Calculated properties

When rhombohedral Sn₃Si₄Ge₇ (R3m) is calculated with PET-MAD-S 1.6 (machine-learned potential), the lowest optical phonon frequency at Γ (imaginary shown as negative) is 30.30 cm^-1. We ran r2SCAN meta-GGA on ScAl3N4 (Pmm2) and found that its lowest optical phonon frequency at Γ (imaginary shown as negative) is 189.0 cm^-1. When monoclinic Na₂MnFeF₆ (C2/m) is calculated with CHGNet 0.3.0 (machine-learned potential) (remark: not the ground state), the lowest optical phonon frequency at Γ (imaginary shown as negative) is 40.95 cm^-1. When orthorhombic Sr₂OF₂ (Cmmm) is calculated with SevenNet-0+D3(BJ) (machine-learned potential), the lowest optical phonon frequency at Γ (imaginary shown as negative) is -62.99 cm^-1. We ran PET-OMAD-S+D3(BJ) (machine-learned potential) on a 2D sheet of MgCdCl₄ (uniaxially strained in-plane by +4%, normal to a shortest lattice vector) and found that its lowest optical phonon frequency at Γ (imaginary shown as negative) is 66.89 cm^-1. When monoclinic V₂Ti₂CN (Pm) is calculated with MACE-MPA-0 (machine-learned potential), the lowest optical phonon frequency at Γ (imaginary shown as negative) is 82.08 cm^-1. When tetragonal B₂PN (P-4m2) ((001) biaxial strain, ε∥ = -2.4%, ε⊥ = 0) is calculated with PET-OMat-S (machine-learned potential), the lowest optical phonon frequency at Γ (imaginary shown as negative) is 391.0 cm^-1. When GeSi5 (P2/m) (at 2 GPa) is calculated with GFN1-xTB (tight binding), the lowest optical phonon frequency at Γ (imaginary shown as negative) is 64.26 cm^-1. We ran DFT (PBE) on zinc-blende gallium mononitride (F-43m) (ε = +2.4% along [001], all other strain components zero) and found that its lowest optical phonon frequency at Γ (imaginary shown as negative) is 492.9 cm^-1. When rhombohedral AgVP₂ (R-3m) is calculated with vdW-DF-C09, the lowest optical phonon frequency at Γ (imaginary shown as negative) is -44.93 cm^-1. We ran DFT (PBEsol) on CdMgSe2 (P3m1) and found that its lowest optical phonon frequency at Γ (imaginary shown as negative) is 42.19 cm^-1. When a 2D sheet of ZrSSe is calculated with PET-OMAD-S (machine-learned potential), the lowest optical phonon frequency at Γ (imaginary shown as negative) is 114.4 cm^-1. We ran SevenNet-l3i5 (machine-learned potential) on SnSi2Ge3 (P3m1) (-1% uniaxial strain along [0001]) and found that its lowest optical phonon frequency at Γ (imaginary shown as negative) is 53.69 cm^-1. When tetragonal Th₃Al₂ (P4/mbm) ((001) biaxial strain, ε∥ = +3%, ε⊥ = 0) is calculated with DFT (PBEsol), the lowest optical phonon frequency at Γ (imaginary shown as negative) is 34.97 cm^-1. We ran MACE-MPA-0 (machine-learned potential) on sperrylite (platinum diarsenide) and found that its lowest optical phonon frequency at Γ (imaginary shown as negative) is 98.87 cm^-1. When Ag2GaAlS4 (I-4) is calculated with DFT (PBEsol), the lowest optical phonon frequency at Γ (imaginary shown as negative) is 35.12 cm^-1 and the ε∞ (isotropic average) is 6.780. We ran DFT (PBE) on trigonal CdMgSSe (P3m1) ((0001) biaxial strain, ε∥ = +1.5%, ε⊥ = 0) and found that its lowest optical phonon frequency at Γ (imaginary shown as negative) is 50.91 cm^-1, its ε∞ (isotropic average) is 5.341 and its zero-frequency electronic refractive index (directional average) is 2.311. When Sc3AlN4 (P-43m) (+1.5% uniaxial strain along [110]) is calculated with r2SCAN meta-GGA, the lowest optical phonon frequency at Γ (imaginary shown as negative) is 226.0 cm^-1. When MnCrTi2 (Fm-3m) is calculated with MACE-MPA-0 (machine-learned potential), the lowest optical phonon frequency at Γ (imaginary shown as negative) is 198.2 cm^-1. When a 2D sheet of vanadium(IV) selenide is calculated with DFT (PBE), the lowest optical phonon frequency at Γ (imaginary shown as negative) is 118.5 cm^-1. We ran MACE-MPA-0 (machine-learned potential) on orthorhombic Lu₂RhCoC₂ (Pmmm) and found that its lowest optical phonon frequency at Γ (imaginary shown as negative) is 24.15 cm^-1. When hexagonal Rb₅CuSe₃ (P-62m) (+3% (11-20) biaxial strain) is calculated with PET-OMat-S (machine-learned potential), the lowest optical phonon frequency at Γ (imaginary shown as negative) is 30.08 cm^-1. We ran SevenNet-l3i5 (machine-learned potential) on L10 NiFe (P4/mmm) (at a pressure of 10 GPa) and found that its lowest optical phonon frequency at Γ (imaginary shown as negative) is 211.2 cm^-1. When rhombohedral Fe₂Co₃Pd₃ (R-3m) is calculated with SevenNet-0 (machine-learned potential), the lowest optical phonon frequency at Γ (imaginary shown as negative) is 66.07 cm^-1.